First-principles data

r2SCAN+rVV10 gives RbBaTaS$_{4}$ [P2$_{1}$/m, #11] a Rb 4p orbital occupancy per atom of 6.0, a rubidium 4p band centre (filled states only, valence band top at zero) of -9.69 eV, a Ba 5p orbital occupancy per atom of 6.0, a barium 5p band centre (filled states only, valence band top at zero) of -11.75 eV, a Ta 5d orbital occupancy per atom of 3.7 and a S 3p orbital occupancy per atom of 4.8.